Simulation summary

| Crystal | Symmetry | System | Method | Result |
|---|---|---|---|---|
| MgCuAl2 | Cmcm | Au substituting for Cu, 1 in 8 | PBEsol | D(E) averaged from about 0.4 eV below to about 0.4 eV above E_F 0.270 states/eV per atom |
| ordered W₀.₅Mo₀.₅N | P3m1, trigonal | - | PBEsol | D(E) averaged from about 0.4 eV below to about 0.4 eV above E_F 0.661 states/eV per atom |
| Fe₉CoPt₂ | P2/m, monoclinic | - | PBEsol | D(E) averaged from about 0.4 eV below to about 0.4 eV above E_F 0.827 states/eV per atom; electron spin polarization in an energy window around E_F -39.18 %; maximum atom-resolved spin moment 2.751 μ_B |
| rocksalt HfN | - | Bᵢ⁰ center, 54-atom cell | PBEsol | D(E) averaged from about 0.4 eV below to about 0.4 eV above E_F 0.260 states/eV per atom |